Computed values

amorphous InGaZnO$_4$, O atom (bonded to 2 In and 1 Zn; 3.71 Å from the defect) at an O vacancy (charge 0; the missing O was bonded to 2 In and 1 Zn; nearest metals In at 1.7 Å, In at 2.0 Å, Zn at 2.6 Å, Ga at 3.4 Å and Ga at 3.7 Å); LAK on r2SCAN geometries (remark: such values missed their lab check; a learned potential made the glass); electric quadrupole coupling constant C_Q of the O-17 nucleus 4.62 MHz